Computed values

At the HISS level, a sheet of WMoSSe3 in P2/m (1 layer) shows an electron effective mass of 0.39 m_0. According to r²SCAN, CsRb2Mg12As9 in Cmmm, no. 65 has an electron effective mass of 0.37 m_0. At the r²SCAN level, Cd3HgS2SeTe in Amm2 (remark: doubtful: the gap is so narrow that the bands may be inverted) shows an electron effective mass of 0.06 m_0. According to AM05, scandium(III) telluride in R-3c, no. 167 (remark: doubtful) has an electron effective mass of 0.23 m_0. According to rev-vdW-DF2, B3PN2 in Cmcm, no. 63 has an electron effective mass of 0.48 m_0. At the r²SCAN level, Tl4C2Se5S in P1, no. 1 (remark: doubtful) shows an electron effective mass of 1.45 m_0. At the r²SCAN level, Ba2CaMgGe2 in Pmc21 shows an electron effective mass of 0.38 m_0. According to HSE06, Y3AlN4 in Pm-3m has an electron effective mass of 0.11 m_0. At the MS-B86bl level, K2H2SSe in P-1, no. 2 shows an electron effective mass of 0.43 m_0. At the r2SCAN+D3(BJ) level, antimony selenide in P21/c, no. 14 shows an electron effective mass of 0.37 m_0. Experiment gives Sb2Se3 (Pnma) an electron mass of 2.2 m_e. At the HSE06 level, zinc indium sulfide in P-42m, no. 111 shows an electron effective mass of 0.21 m_0. At the HSE12 level, a sheet of MoTe2 in P-6m2 (4 layers) (remark: doubtful) shows an electron effective mass of 0.44 m_0. At the HISS level, Mo3S2Se3Te in Cm (remark: doubtful) shows an electron effective mass of 0.56 m_0. According to rVV10, a 2D form of scandium oxychloride in Pmmn, no. 59 (2-layer stack) has an electron effective mass of 1.29 m_0. According to PBEsol, NaAlSe2 in I-42d, no. 122 has an electron effective mass of 0.22 m_0. At the HSE06+D3 level, a sheet of HgGaTeI in P3m1 (2 layers) shows an electron effective mass of 0.13 m_0.